Simulation summary

[r2SCAN on HSE06 geometries] monoclinic HfO2 [P21/c], In on Hf's site next to interstitial H, charge -1, spin 1/2, about C1 symmetry, nucleus: Hf with 7 O at 2.07 to 2.25 Å, 3.2 Å from the atom with the most spin (remark: this charge is never the stable one): spin-up minus spin-down electron count in the atom's Voronoi cell = 0.153 electrons
[PBEsol on HSE06 geometries] 4H-silicon carbide, Cl_C–B_Si center, 4H polytype, charge +1, spin 1/2, on the hexagonal site of C and the quasi-cubic site of Si, about C1 symmetry, nucleus: Cl with 3 Si at 2.20 to 2.48 Å and 1 B at 2.36 Å, part of the defect, 2.48 Å from the atom with the most spin: spin-up minus spin-down electron count in the atom's Voronoi cell = 0.020 electrons